Crystal	Case	Functional	Remark	Result
hydroxylated monoclinic ZrO2(-111), with 2.3 terminal OH, 2.3 bridging OH and 2.3 H2O per nm²	reaction O-H* + SiH2(NEt2)2 → O-SiH2(NEt2)* + HNEt2 (first ligand exchange), 1.33 nm² cell	RPBE//r2SCAN+rVV10	not checked against measurements	adsorption energy prior to reaction, negative for binding 0.53 eV; energy of the separated products relative to the separated reactants -0.30 eV; ΔE$_{rxn}$ from the separated reactants to the separated products, at the most favourable site found 0.03 eV; energy change from separated reactants to products still adsorbed on the surface 0.10 eV; product desorption energy -0.40 eV
(0001) surface of β-Si$_{3}$N$_{4}$ terminated by OH (6.0 nm⁻²) and NH (6.0 nm⁻²)	etch step (*N)SiF3 + HF(g) → *NH + SiF4(g) (HF breaking the last Si-N back bond, with a neighbouring group of the surface as the proton's relay; once the site has reacted with 2 HF), 1.50 nm² cell	HSE06-D3(BJ)//r2SCAN+rVV10	not checked against measurements; the surface is metastable, as it has a lower form	pre-reaction adsorption energy (negative = favorable) -0.58 eV; ΔE$_{rxn}$ with reactants and products at infinite separation -0.46 eV; overall reaction energy at the best site identified (reactants and products both separated) -0.64 eV; relative energy of the adsorbed product state (separated reactants = 0) -0.86 eV
α-cristobalite SiO$_{2}$(101) at a hydroxyl coverage of 4.9 nm⁻² (one OH per silanol Si)	reaction O-SiH2(NHtBu)* + NH3 → O-SiH(NH2)(NHtBu)* + H2 (co-reactant's ligand exchange; following O-H* + SiH2(NHtBu)2 → O-SiH2(NHtBu)* + tBuNH2; the grafted Si is bonded to one O of the surface), 1.63 nm² cell	rev-vdW-DF2//r2SCAN+rVV10	not checked against measurements	adsorption energy prior to reaction (negative values indicate binding) -0.64 eV; reaction energy with reactants and products at infinite separation -0.74 eV
Si(100)-2×1 slab with the dangling bond of every dimer atom saturated by one H	reaction Si-H* + InEt3 → Si-InEt2* + C2H6 (ligand exchange on a hydrogen-ended surface), 1.18 nm² cell	HSE06-D3(BJ)//r2SCAN+rVV10	not checked against measurements	adsorption energy prior to reaction (negative values indicate binding) -0.83 eV; reaction energy with reactants and products at infinite separation -1.51 eV; energy of the separated products relative to the separated reactants for the best site identified -1.64 eV; relative energy of the adsorbed product state before desorption (separated reactants = 0) -1.86 eV; gaseous product desorption energy 0.34 eV
germanium (100)-(2×1) surface, dimer dangling bonds each saturated by one H	reaction Ge-H* + Ti(NMe2)4 → Ge-Ti(NMe2)3* + HNMe2 (ligand exchange on a hydrogen-ended surface), 1.28 nm² cell	RPBE//r2SCAN+rVV10	not checked against measurements	adsorption energy prior to reaction, negative for binding 0.55 eV; energy of the separated products relative to the separated reactants 0.35 eV; energy change from separated reactants to products still adsorbed on the surface 0.91 eV; product desorption energy -0.57 eV
H-terminated 4H-SiC(0001) (one H per surface Si atom)	etch step (*C)3Si• + HCl(g) → (*C)3SiCl + H(g) (the dangling bond taking Cl from HCl), 0.98 nm² cell	rev-vdW-DF2//r2SCAN+rVV10	not checked against measurements; on the hexagonally stacked one of this polytype's two terraces	pre-reaction adsorption energy (negative = favorable) -0.15 eV; ΔE$_{rxn}$ with reactants and products at infinite separation -0.13 eV; relative energy of the adsorbed product state (separated reactants = 0) -0.17 eV; desorption energy of the gas-phase product 0.03 eV